When trigonal Pb$_{4}$Cd$_{2}$Se$_{5}$Te(10$\bar{1}$0) surface (space group #164) (7.4 Å film) is calculated with LAK (remark: doubtful: it includes the strain energy of another functional's geometry), the surface energy is 0.35 J/m².
When rhombohedral InSbSnS(11$\bar{2}$0) surface (space group #160) (9.5 Å film) is calculated with HISS+SOC (remark: doubtful: it includes the strain energy of another functional's geometry), the surface energy is 0.23 J/m².
When hexagonal Ca$_{3}$Sn(0001) surface (space group #176) (11.0 Å film) is calculated with vdW-DF3-opt1 (remark: doubtful: it includes the strain energy of another functional's geometry), the surface energy is 0.75 J/m².
We ran PET-MAD-S 1.6 (machine-learned potential) on the (001) surface of ScSeS (space group C2/m) (15.1 Å film) and found that its surface energy is 0.39 J/m².
We ran DFT-LDA on trigonal Cu$_{2}$Al(11$\bar{2}$0) surface (space group #164) (8.2 Å film) (remark: doubtful: it includes the strain energy of another functional's geometry) and found that its surface energy is 1.59 J/m².
When hexagonal cesium magnesium triiodide(10$\bar{1}$0) surface (space group #194) (14.1 Å film) is calculated with HSE06 hybrid DFT, the surface energy is 0.06 J/m².
When rhombohedral Pt$_{2}$PdIn$_{4}$(10$\bar{1}$1) surface (space group #166) (10.8 Å film) is calculated with DFT (PBEsol), the surface energy is 0.85 J/m².
When tetragonal Ti$_{4}$MoIr$_{5}$(110) surface (space group #123) (8.1 Å film) is calculated with N12 (remark: doubtful: it includes the strain energy of another functional's geometry), the surface energy is 2.65 J/m².